| Compound | Case | Method | Remark | Result |
|---|---|---|---|---|
| clean (111) surface of iridium | N atom (bonded to 2 C and Ta) of intact adsorbed Ta(NtBu)(NEt2)3, coverage 0.63 per nm² | r2SCAN ΔSCF on r2SCAN+rVV10 geometries | not checked against measurements | core-level N 1s binding-energy shift (relative to N bonded to 2 C and Ta in gaseous Ta(NtBu)(NEt2)3, after adding the adsorbate-free surface's work function) 0.50 eV; initial-state part of the N 1s shift (relative to N bonded to 2 C and Ta in gaseous Ta(NtBu)(NEt2)3, after adding the adsorbate-free surface's work function) 2.17 eV; final-state (screening) part of the N 1s shift (relative to N bonded to 2 C and Ta in gaseous Ta(NtBu)(NEt2)3, after adding the adsorbate-free surface's work function) -1.67 eV |
| interstitial O near the interface of SiO₂ on Si₀.₇₅Ge₀.₂₅(001) strained to Si | 3.7 Å into the amorphous SiO2 from interface 2, bonded to 1 O + 1 Si at charge 0, bonded to 2 Si at charge -2 | DFT (r2SCAN) | one site in one model; the defect moves or rebonds away from this site; its depth differs with its charge; the same calculation in HSE06 missed its lab check | defect effective U parameter centered on charge state -1 0.88 eV |